{"formula": "Rb4(SO4)Te", "sg": "Pmc2_1", "xc": "HSE06", "formation energy [eV/atom]": -1.67}
{"formula": "NaRh2Al", "sg": "Fm-3m", "xc": "r²SCAN", "formation energy [eV/atom]": -0.25}
{"formula": "RbHfAsS", "sg": "Pmmn", "xc": "r²SCAN", "formation energy [eV/atom]": -1.33}
{"formula": "Mn11RhSe12", "sg": "C2/m", "xc": "r2SCANh", "formation energy [eV/atom]": -0.99}
{"formula": "sodium trisilicate (Na2Si3O7)", "sg": "Aem2", "xc": "r²SCAN", "formation energy [eV/atom]": -2.79}
{"formula": "Li2CaMgAl2N4", "sg": "Pc", "xc": "r²SCAN", "formation energy [eV/atom]": -1.14}
{"formula": "Zr3Pt2CuIn2Sb", "sg": "I-4m2", "xc": "r²SCAN", "formation energy [eV/atom]": -0.83}
{"formula": "Cd14O(BO3)8", "sg": "P1", "xc": "r²SCAN", "formation energy [eV/atom]": -1.81}
{"formula": "HoNi4In", "sg": "F-43m", "xc": "r²SCAN", "formation energy [eV/atom]": -0.40}
{"formula": "AcPdTl", "sg": "P6_3/mmc", "xc": "r²SCAN", "formation energy [eV/atom]": -0.64}
{"formula": "CaBeSi2S6", "sg": "P1", "xc": "r2SCAN+rVV10", "formation energy [eV/atom]": -1.12}
{"formula": "Ta3Ir4Al2Sb3", "sg": "P-42m", "xc": "r2SCAN+rVV10", "formation energy [eV/atom]": -0.60}
{"formula": "Cu15Sb4BSe20", "sg": "I-4", "xc": "r²SCAN", "formation energy [eV/atom]": -0.23}
{"formula": "KCuGeS3", "sg": "P222_1", "xc": "r²SCAN", "formation energy [eV/atom]": -0.72}
{"formula": "W7Sb8S14", "sg": "P3", "xc": "r2SCAN+D4", "formation energy [eV/atom]": -0.63}
{"formula": "Ba3PdNb2O9", "sg": "P-3m1", "xc": "r²SCAN", "formation energy [eV/atom]": -2.82}